Calculated properties

compound & system & functional & remark & result \\
\hline
unsupported 6-cation-layer ZrO2 (010) slab cleaved from the antipolar Pbca phase & indices in the a, b, c = 10.1, 5.3, 5.1 Å setting, adsorbate-free & one-shot HSE06 on r2SCAN+rVV10 orbitals and geometries & not checked against measurements & surface formation energy (mean of both faces) 1.54 J m⁻²; relative energy ΔE referenced to monoclinic P21/c bulk 465.9 meV per cation; ΔE_bulk of the parent phase relative to the m-phase (P21/c) 54.5 meV per cation \\
a free-standing (010) film of 6 cation layers cut from polar orthorhombic (Pca21) HfO2 & polar axis c, at -3% biaxial strain, bare & r2SCAN+rVV10 & not checked against measurements & surface formation energy (mean of both faces, relative to the equally strained crystal) 2.38 J m⁻²; energy relative to the unstrained bulk monoclinic (P21/c) phase 741.3 meV per cation; parent-crystal energy at the film's strain, referenced to the bulk monoclinic P21/c phase at zero strain 129.2 meV per cation; absolute vacuum-level difference between the two surfaces 0.00 eV \\